Simulation summary

scalar-relativistic ωB97M-V gives a pair of neutral S and Sc atoms in vacuum (lowest electronic state found, head-on collision, by centre-of-mass energy) (remark: not checked against measurements) a r_min at 1 eV of 1.630 Å, a r_min at 3 eV of 1.571 Å, a r_min at 10 eV of 1.430 Å, a r_min at 30 eV of 1.209 Å, a r_min at 100 eV of 0.941 Å and a r_min at 300 eV of 0.701 Å. scalar-relativistic MP2 gives a pair of neutral H and In atoms in vacuum (lowest electronic state found, head-on collision, by centre-of-mass energy) (remark: not checked against measurements) a r_min at 1 eV of 1.235 Å, a r_min at 3 eV of 1.146 Å, a r_min at 10 eV of 0.969 Å, a r_min at 30 eV of 0.752 Å, a r_min at 100 eV of 0.521 Å and a r_min at 300 eV of 0.3526 Å. scalar-relativistic MP2 predicts that a pair of neutral B and N atoms in vacuum (lowest electronic state found, head-on collision, by centre-of-mass energy) (remark: not checked against measurements) has a r_min at 1 eV of 0.981 Å, a r_min at 3 eV of 0.943 Å, a r_min at 10 eV of 0.856 Å, a r_min at 30 eV of 0.724 Å, a r_min at 100 eV of 0.521 Å and a r_min at 300 eV of 0.331 Å. scalar-relativistic MP2 predicts that a pair of neutral S and Sb atoms in vacuum (lowest electronic state found, head-on collision, by centre-of-mass energy) (remark: not checked against measurements) has a r_min at 1000 eV of 0.577 Å. scalar-relativistic CCSD(T) predicts that a pair of neutral O and F atoms in vacuum (lowest electronic state found, head-on collision, by centre-of-mass energy) (remark: not checked against measurements; the basis may hold a barely bound electron too tightly) has a r_min at 30 eV of 0.767 Å. scalar-relativistic Hartree-Fock gives a pair of neutral Tc and I atoms in vacuum (lowest electronic state found, head-on collision, by centre-of-mass energy) (remark: not checked against measurements) a r_min at 1 eV of 2.144 Å, a r_min at 3 eV of 2.036 Å, a r_min at 10 eV of 1.814 Å, a r_min at 30 eV of 1.560 Å, a r_min at 100 eV of 1.256 Å and a r_min at 300 eV of 0.980 Å. scalar-relativistic MP2 gives a pair of neutral Fe and In atoms in vacuum (lowest electronic state found, head-on collision, by centre-of-mass energy) (remark: not checked against measurements) a r_min at 1 eV of 2.080 Å, a r_min at 3 eV of 1.893 Å, a r_min at 100 eV of 1.099 Å and a r_min at 300 eV of 0.844 Å. scalar-relativistic LDA predicts that an isolated pair of neutral Na and Ge atoms (lowest electronic state found, head-on collision, by centre-of-mass energy) (remark: not checked against measurements) has a r_min at 1000 eV of 0.4425 Å and a r_min at 3000 eV of 0.2918 Å.